DFT results

orthorhombic ZnTaNbO6 [P2_12_12] | r²SCAN | ω_max 891 cm⁻¹ | highest zone-center longitudinal optical phonon frequency 891 cm⁻¹ | first moment of the normalized phonon density of states 370 cm⁻¹ | Debye temperature Θ_D based on the mean phonon frequency ⟨ω⟩ 710 K | widest gap in the phonon density of states 0 cm⁻¹ | ZPVE 68.9 meV per atom